{"formula": "hexagonal La2O3", "sg": "P-3m1, No. 164", "case": "substitutional vanadium impurity at the La site, 1 out of 18", "xc": "DFT-HSE06", "substitutional energy [eV]": 2.73}
{"formula": "orthorhombic WB", "case": "substitutional Al impurity at the B site (Al_{B}), 1 out of 14", "xc": "SevenNet-0 (machine-learned potential)", "substitutional energy [eV]": 1.33}
{"formula": "Mg2YAu", "sg": "F-43m", "case": "Ca substituting for Y, 1 in 8", "xc": "DFT-PBEsol", "substitutional energy [eV]": 0.56}
{"formula": "monoclinic V5S8 (vanadium sulfide)", "sg": "#12", "case": "rhenium substituting for sulfur (site 1 of 3), 1 of 16 replaced", "xc": "r2SCAN+D3(BJ)", "remark": "doubtful: it includes the strain energy of another functional's geometry", "substitutional energy [eV]": 4.36}
{"formula": "ordered Mg0.25Cd0.25Zn0.5O", "sg": "I-4, No. 82", "case": "substitutional Ga impurity at the Cd site (Ga_{Cd}), 1 out of 5", "xc": "DFT-PBEsol", "remark": "doubtful", "substitutional energy [eV]": -1.63}
{"formula": "Cu1 Hf1 S3 Tl1", "sg": "Cmcm, No. 63", "case": "substitutional Zr impurity at the Hf site (Zr_{Hf}), 1 out of 6", "xc": "DFT-HSE06", "remark": "doubtful: it includes the strain energy of another functional's geometry", "substitutional energy [eV]": -0.07}
{"formula": "Fe4 Mn1 Ti1", "sg": "F-43m, No. 216", "case": "substitutional Sc impurity at the Ti site (Sc_{Ti}), 1 out of 4", "xc": "PET-OMat-S (machine-learned potential)", "substitutional energy [eV]": 0.33}
{"formula": "ordered Cd0.5Hg0.5S", "sg": "R3m, No. 160", "case": "substitutional Al impurity at the Hg site (Al_{Hg}), 1 out of 7", "xc": "DFT-PBEsol", "substitutional energy [eV]": -1.63}
{"formula": "Ge1 In2 Ni1 O6", "sg": "R3, No. 146", "case": "substitutional Fe impurity at the Ge site (Fe_{Ge}), 1 out of 4", "xc": "DFT-PBEsol", "remark": "doubtful: the cell isn't fully relaxed", "substitutional energy [eV]": 1.79}
{"formula": "famatinite Cu3SbS4", "sg": "I-42m, No. 121", "case": "substitutional Li impurity at the Sb site (Li_{Sb}), 1 out of 4", "xc": "DFT-HSE06", "substitutional energy [eV]": 1.62}
{"formula": "two-layer pseudowollastonite (CaSiO3)", "case": "substitutional Se impurity at the Si site (Se_{Si}) (site 1 of 2), 1 out of 6", "xc": "DFT-PBEsol", "remark": "doubtful: two programs disagree under PBEsol", "substitutional energy [eV]": 7.75}
{"formula": "Pt1 V7", "sg": "Im-3m, No. 229", "case": "substitutional Fe impurity at the Pt site (Fe_{Pt}), 1 out of 4", "xc": "DFT-r2SCAN", "substitutional energy [eV]": 1.43}
{"formula": "Si2 Sr1", "sg": "R-3m, No. 166", "case": "substitutional K impurity at the Sr site (K_{Sr}), 1 out of 8", "xc": "OFR2", "remark": "doubtful: it includes the strain energy of another functional's geometry", "substitutional energy [eV]": 1.36}
{"formula": "L12 Pt3Sn", "sg": "Pm-3m, No. 221", "case": "substitutional Pd impurity at the Sn site (Pd_{Sn}), 1 out of 8", "xc": "r2SCAN+rVV10", "substitutional energy [eV]": 1.90}
{"formula": "Al3 Ni5", "sg": "Cmmm, No. 65", "case": "substitutional Au impurity at the Ni site (Au_{Ni}) (next to 6 Al and 6 Ni), 1 out of 20", "xc": "DFT-HSE06", "substitutional energy [eV]": 0.74}
{"formula": "mitrofanovite Pt3Te4", "sg": "R-3m", "case": "Mo substituting for Pt (next to 3 Pt and 3 Te), 1 in 12", "xc": "DFT-HSE06", "remark": "doubtful: it includes the strain energy of another functional's geometry", "substitutional energy [eV]": 1.84}
{"formula": "ordered Mg0.125Hg0.25Zn0.625S", "sg": "P3m1, No. 156", "case": "substitutional Ga impurity at the Zn site (Ga_{Zn}) (site 4 of 5), 1 out of 15", "xc": "DFT-HSE06", "substitutional energy [eV]": 1.55}
{"formula": "cubic BAs", "case": "substitutional P impurity at the B site (P_{B}), 1 out of 27", "xc": "BEEF-vdW", "remark": "doubtful", "substitutional energy [eV]": 3.34}
{"formula": "Nb2RuB2", "sg": "P4/mnc", "case": "C substituting for B, 1 in 16", "xc": "PET-OMat-S (machine-learned potential)", "substitutional energy [eV]": 1.40}
{"formula": "Ir2 La6 Rh1 Ru1", "sg": "R3, No. 146", "case": "substitutional Y impurity at the La site (Y_{La}) (site 2 of 2), 1 out of 18", "xc": "DFT-r2SCAN", "substitutional energy [eV]": 0.00}
{"formula": "P1 W3", "sg": "C2, No. 5", "case": "substitutional As impurity at the P site (As_{P}), 1 out of 8", "xc": "r2SCAN+SOC", "remark": "doubtful: it includes the strain energy of another functional's geometry", "substitutional energy [eV]": 1.62}
{"formula": "C2 Ga1 Ge1 Mo4", "sg": "P-6m2, No. 187", "case": "substitutional Sb impurity at the Ge site (Sb_{Ge}), 1 out of 4", "xc": "r2SCAN+SOC", "remark": "doubtful: it includes the strain energy of another functional's geometry", "substitutional energy [eV]": 0.88}
{"formula": "Rh2O3(II)-type Al2O3", "case": "substitutional In impurity at the Al site (In_{Al}), 1 out of 16", "xc": "rev-vdW-DF2", "remark": "doubtful: it includes the strain energy of another functional's geometry", "substitutional energy [eV]": 4.62}
{"formula": "In3 Te4", "sg": "R-3m, No. 166", "case": "substitutional Zn impurity at the In site (Zn_{In}) (site 1 of 2), 1 out of 12", "xc": "SG4", "remark": "doubtful: it includes the strain energy of another functional's geometry", "substitutional energy [eV]": 0.35}